DFT results

Rh3Cu (I4/mmm) / DFT (r2SCAN) / electronic DOS in a window of about ±0.2 eV centered on the Fermi energy 1.427 states/eV per atom
trigonal Fe2Si (P-3m1), (11-20) slab, 3.9 Å thick film / DFT (r2SCAN) / electronic DOS in a window of about ±0.2 eV centered on the Fermi energy 0.741 states/eV per atom / spin polarization P close to the Fermi level -37.72 % / maximum local spin moment 2.587 μ_B
tetragonal Mg2YAu2 (I4/mmm), (100) slab, 4.0 Å thick film / DFT (r2SCAN) / electronic DOS in a window of about ±0.2 eV centered on the Fermi energy 0.798 states/eV per atom
Ti3VCN3 (R3m), (11-20) surface, 4.4 Å film / r2SCAN+D3(BJ) / electronic DOS in a window of about ±0.2 eV centered on the Fermi energy 0.510 states/eV per atom
rhombohedral SnSb3 (R-3m), (10-11) slab, 12.3 Å thick film / r2SCAN+SOC (remark: doubtful) / electronic DOS in a window of about ±0.2 eV centered on the Fermi energy 0.339 states/eV per atom
RuCuAl4, (100) film, around 12 Å in thickness / TM (remark: doubtful) / electronic DOS in a window of about ±0.2 eV centered on the Fermi energy 0.406 states/eV per atom
Au4Ag5In (C2/m), (100) surface, 7.2 Å film / DFT (r2SCAN) (remark: doubtful) / electronic DOS in a window of about ±0.2 eV centered on the Fermi energy 0.233 states/eV per atom
tetragonal Mg2LaPd2 (I4/mmm), (100) slab, 4.1 Å thick film / DFT (r2SCAN) / electronic DOS in a window of about ±0.2 eV centered on the Fermi energy 0.454 states/eV per atom
rhombohedral CaPd2NiGa4 (R-3m) / hybrid DFT (HSE06) / electronic DOS in a window of about ±0.2 eV centered on the Fermi energy 0.285 states/eV per atom
Nb2Cu, (001) film, about 9 Å thick, with Zr for the outermost Nb / hybrid DFT (HSE06) / electronic DOS in a window of about ±0.2 eV centered on the Fermi energy 0.728 states/eV per atom
monoclinic Ca2Pd6Ga (C2/m), (001) slab, 5.9 Å thick film / r2SCAN+D3(BJ)-ATM / electronic DOS in a window of about ±0.2 eV centered on the Fermi energy 0.275 states/eV per atom
monoclinic Sc6SeS5 (C2/m), (010) slab, 11.0 Å thick film / r2SCAN+SOC / electronic DOS in a window of about ±0.2 eV centered on the Fermi energy 0.386 states/eV per atom
V5W4Ru, (101) film, approx. thickness: 9 Å, orientation: {510} (parent cubic basis), substitution: Nb for outermost V / HISS / electronic DOS in a window of about ±0.2 eV centered on the Fermi energy 0.491 states/eV per atom
MgLaPd2Ge2, (10-10) film, ≈8-Å-thick layer, indices in the ordered crystal's lattice basis / DFT (LDA) / electronic DOS in a window of about ±0.2 eV centered on the Fermi energy 0.616 states/eV per atom
orthorhombic CuGe2P3 (Imm2), (100) slab, 7.6 Å thick film / DFT-PBEsol / electronic DOS in a window of about ±0.2 eV centered on the Fermi energy 0.224 states/eV per atom
tetragonal Mn2FeAl3 (P4/mmm), (110) slab, 6.0 Å thick film / hybrid DFT (HSE06) / electronic DOS in a window of about ±0.2 eV centered on the Fermi energy 0.275 states/eV per atom / spin polarization P close to the Fermi level -11.08 % / maximum local spin moment 3.844 μ_B